First-principles data

crystal	symmetry	system	functional	result
C13H10N4O5	C2	-	HISS	calculated energy band gap 3.25 eV
PdPt<sub>2</sub>Ca<sub>3</sub>Sr	R3m	R3m order with 25% unlike pairs	r2SCAN meta-GGA	mass density 6.681 g/cc; mean distance to the closest neighbouring atom 2.988 Å; lattice parameter a 4.975 Å; c 49.02 Å